Computed values

When manganese tellurite (Pnma) is calculated with r2SCAN+U, the Mn-projected mean phonon frequency is 168 cm^-1, the Te-projected mean phonon frequency is 182 cm^-1 and the O-projected mean phonon frequency is 392 cm^-1.

We ran DFT (r2SCAN) on orthorhombic yttrium fluoride and found that its Y-projected mean phonon frequency is 197 cm^-1 and its F-projected mean phonon frequency is 300 cm^-1.